First-principles data

We ran HSE06 on the (10$\bar{1}$0) Zr$_{6}$RuIn surface (R$\bar{3}$) (7.0 Å film) and found that its work function is 3.7 eV. We ran r²SCAN on Zr$_{\mathrm{W}}$ in scheelite-type barium tungstate (I4$_{1}$/a) (1 in 8) and found that its substitution energy E$_{sub}$ is 3.2 eV.